DFT results

CaYPd6 (P4/mmm), La substituting for Ca, 1 in 4 by HSE03 -> N(E) within ~0.4 eV of EF 0.370 states/eV per atom
Hf2IrAl3 (P63/mmc) by DFT (LDA) -> N(E) within ~0.4 eV of EF 0.828 states/eV per atom
Co3Pt5 (Cmmm), neutral missing platinum atom (site 3 of 3), simulation box of 32 atoms by DFT-PBEsol -> N(E) within ~0.4 eV of EF 1.245 states/eV per atom, spin polarization P close to the Fermi level -47.16 %, total magnetization of the cell 29.19 μ_B, maximum local spin moment 1.990 μ_B
Hf2CN (R3m), neutral C vacancy, 28-atom cell by DFT-r2SCAN -> N(E) within ~0.4 eV of EF 0.379 states/eV per atom
MoPt4 (C2/m) by OFR2 -> N(E) within ~0.4 eV of EF 0.911 states/eV per atom
Y3CoTe (P21/m) by DFT-r2SCAN -> N(E) within ~0.4 eV of EF 0.824 states/eV per atom
CaIrO3 (Cmcm) by optB88-vdW -> N(E) within ~0.4 eV of EF 0.529 states/eV per atom
HfTa3Mn8 (P3m1) by DFT-r2SCAN (remark: doubtful: the cells may be in different spin or electronic states, so their differences needn't come from the stated change) -> N(E) within ~0.4 eV of EF 0.891 states/eV per atom, spin polarization P close to the Fermi level -2.82 %
SrLaY2Co (P2/m), Sc substituting for La, 1 in 6 by DFT-PBEsol -> N(E) within ~0.4 eV of EF 1.197 states/eV per atom
La4GaSb (C2/c), neutral missing gallium atom, simulation box of 24 atoms by HSEsol -> N(E) within ~0.4 eV of EF 0.905 states/eV per atom
FeCoAl12 (Amm2), neutral missing aluminum atom (next to 9 Al and 2 Co), simulation box of 28 atoms by DFT-r2SCAN -> N(E) within ~0.4 eV of EF 0.308 states/eV per atom
Ti3Hf2C2N3 (C2), germanium incorporated on the carbon sublattice (next to 2 Hf and 4 Ti), on 1 of 10 sublattice sites by HISS -> N(E) within ~0.4 eV of EF 0.271 states/eV per atom
WMo5C3 (Cm), neutral missing carbon atom (next to 4 Mo and 2 W), simulation box of 36 atoms by DFT-HSE06 -> N(E) within ~0.4 eV of EF 0.385 states/eV per atom
Ba2Cu2S3O (Fmmm) by DFT-HSE06 -> N(E) within ~0.4 eV of EF 0.254 states/eV per atom, Hill-averaged shear modulus GH 19.49 GPa, Young's modulus (Voigt–Reuss–Hill average) 52.75 GPa, max. Γ phonon freq. (computed cell) 398.0 1/cm, Poisson's ratio νH in the Hill approximation 0.354, longitudinal sound velocity vl (polycrystalline) 4.233 km/s
NbMo3S4Se4 (Pmm2), neutral missing molybdenum atom (site 1 of 3), simulation box of 24 atoms by DFT-r2SCAN -> N(E) within ~0.4 eV of EF 0.610 states/eV per atom
La2ZnSi (P21/m), neutral carbon interstitial, simulation box of 32 atoms by HISS -> N(E) within ~0.4 eV of EF 0.650 states/eV per atom